{"formula": "tetragonal AgAlCd2Te4", "sg": "#121", "case": "+3% biaxial strain in the (001) plane", "xc": "r2SCAN", "energy relative to the unstrained cell [meV/atom]": 7.235, "mean in-plane stress, positive in tension [GPa]": 1.144}
{"formula": "NaBaP", "sg": "P4/nmm", "xc": "PET-OMat-S (machine-learned potential)", "remark": "without LO-TO splitting", "highest zone-center phonon frequency [cm-1]": 198}
{"formula": "orthorhombic AlCaGaSe4", "sg": "#63", "xc": "r2SCAN", "mean electronic relative permittivity": 5.399, "long-wavelength refractive index (mean over directions)": 2.324}
{"formula": "tetragonal Heusler CoRh2Sb", "xc": "SevenNet-l3i5 (machine-learned potential)", "volume [Å³/atom]": 14.8}
{"formula": "trigonal ordered Mg0.125Cd0.875S", "sg": "#156", "xc": "PET-OMat-S (machine-learned potential)", "elastic constant C44 [GPa]": 15.75, "Poisson's ratio (Hill average)": 0.351, "longitudinal speed of sound in a polycrystal [km/s]": 4.225, "transverse speed of sound in a polycrystal [km/s]": 2.025, "elastic Debye temperature [K]": 229.5}
{"formula": "tetragonal AgO8ScW2", "sg": "#119", "case": "at 7.5 GPa", "xc": "DD-r2SCANH", "theoretical smallest direct gap [eV]": 3.429}
{"formula": "tetragonal Si2Sn", "sg": "#119", "case": "at 4 GPa", "xc": "PET-OMAD-S (machine-learned potential)", "volume [Å³/atom]": 23.1}
{"formula": "PoAlGaSe4", "sg": "I-4", "xc": "r2SCAN", "lowest optical phonon at the zone centre (negative if imaginary) [cm⁻¹]": 79.43, "mean electronic relative permittivity": 7.638, "long-wavelength refractive index (mean over directions)": 2.764, "birefringence (extraordinary less ordinary index)": -0.459}
{"formula": "TaMoAu2", "sg": "Cmmm", "case": "on the lattice of TaMoIr2", "xc": "PBEsol", "mean distance to the nearest neighbour [Å]": 2.765, "mean distance from the Au site to its 12 nearest neighbours [Å]": 2.773}
{"formula": "tetragonal ordered In0.25Ga0.75As", "sg": "#121", "case": "at 6 GPa", "observed": "In0.25Ga0.75As (alloy, F-43m): band gap = 1.18 eV (film, strained on GaAs, optical measurement)", "xc": "r2SCAN", "theoretical smallest direct gap [eV]": 1.157}
{"formula": "Cd2ZnSSe2", "sg": "Imm2", "xc": "LDA", "remark": "doubtful: it includes the strain energy of another functional's geometry", "formation energy [eV/atom]": -0.60}
{"formula": "NiAs-type nickel(II) sulfide", "xc": "r2SCAN", "remark": "doubtful", "mean Fermi velocity [10⁵ m/s]": 3.384}
{"formula": "trigonal ScTi", "sg": "#164", "case": "2 + 2 superlattice", "xc": "SevenNet-l3i5 (machine-learned potential)", "volume [Å³/atom]": 20.2}
{"formula": "AgGeP", "sg": "R3m", "xc": "PET-OMAD-S (machine-learned potential)", "bulk modulus [GPa]": 62}
{"formula": "trigonal Mo3Se4Te4W", "sg": "#156", "case": "+2.25% shear strain between [1-100] and [11-20]", "xc": "r2SCAN+D3(BJ)", "theoretical band gap [eV]": 0.38}
{"formula": "cubic AlF6Sr", "sg": "#225", "xc": "SevenNet-l3i5 (machine-learned potential)", "bulk modulus [GPa]": 54}